- wurtzite-structure Al0.67Sc0.33N with 8.33% of its cation sites occupied by B, (0001) film, biaxial strain ε = -2%, one quasi-random cation arrangement in an Al28Sc16B4N48 cell: PBEsol (remark: the same calculation in r2SCAN+rVV10 missed its lab check) optical permittivity perpendicular to c 5.57, optical permittivity along c 5.83
- dissociative attachment process e + SeF5 → F⁻ + SeF4 in the gas phase: ωB97M-V//ωB97X-D3(BJ) (remark: not checked against measurements) thermochemical threshold energy at 0 K -2.12 eV
- SiO2(101) (α-cristobalite, single SiOH: 4.9 nm⁻²), C atom (in a molecule with no bond to the surface; bonded to H, N and C; one of 2 alike) of intact adsorbed pyrrole, θ = 0.61 nm⁻²: HSE06 ΔSCF on r2SCAN+rVV10 geometries (remark: its lab check passed, but had no case like this) core-level C 1s binding energy (from the vacuum level of the adsorbate-free surface, calibrated to one measured line) 290.68 eV
- amorphous HfO2 surface bearing 6.7 OH groups per nm², reaction O-H* + MoO2Br2 → O-MoOBr2(OH)*, 1.19 nm² supercell: optB88-vdW//r2SCAN+rVV10 (remark: r2SCAN+rVV10 missed its lab check on barriers; one patch of a glass that a learned potential made) activation barrier (from the adsorbed state) 0.46 eV, transition-state energy (relative to the separated reactants) -1.31 eV
- anatase TiO2(101) fluorinated to 10.3 F per nm², reaction Ti* + 4 F* + 3 Al(CH3)3(g) → Ti vacancy + TiF(CH3)3(g) + 3 AlF(CH3)2(g) at a top Ti atom (originally bonded to 4 O and 2 F), 1.16 nm² surface cell: RPBE//r2SCAN+rVV10 (remark: r2SCAN+rVV10 missed its lab check on which materials etch) overall reaction energy per atom removed 1.70 eV
- otherwise passivated Si(001)-(2×1):Cl surface, reaction Ge2H6(g) → Ge2H5* + H* (dissociative adsorption) at the two atoms of one dimer (bare Si and bare Si), 2.36 nm² supercell: transition-state theory on r2SCAN+rVV10 (remark: this method missed its lab check on barriers) log10 of the rate constant of crossing the barrier in s⁻¹ (from the adsorbed state, 1000 °C) 11.7
- loss of one H atom from adsorbed CH3C(CH2)C(CH3)CHO to the Ru(10-15) surface, leaving CH3C(CH)C(CH3)CHO* and H*: harmonic transition-state theory on r2SCAN+rVV10//rev-vdW-DF2 (remark: the same calculation in rev-vdW-DF2 missed its lab check on barriers) log10 of the forward rate constant in s⁻¹ (200 °C) 4.9, log10 of the forward rate constant in s⁻¹ (300 °C) 6.4, log10 of the forward rate constant in s⁻¹ (400 °C) 7.4, log10 of the backward rate constant in s⁻¹ (300 °C, per site at unit coverages) 6.9
- amorphous Al2O3 surface bearing 7.2 OH groups per nm², reaction O-H* + MoO2Cl2 → O-MoO2Cl* + HCl at a full inhibitor layer of 2,2,6,6-tetramethyl-3,5-heptanedione (enol) (bound by Hthd + OH* → C11H19O2* + H2O; 1.8 per nm²), less one molecule per cell,, A = 1.11 nm², P = 10 Pa: transition-state theory on r2SCAN+rVV10 (remark: not checked against measurements; one patch of a glass that a learned potential made; the slab has a lower form; with estimated vibrations) log10 of the net rate per site in s⁻¹, ignoring competing reactions (250 °C) 4.2, log10 of the net rate per site in s⁻¹, ignoring competing reactions (400 °C) 4.2, log10 of the net rate per site in s⁻¹, ignoring competing reactions (550 °C) 4.1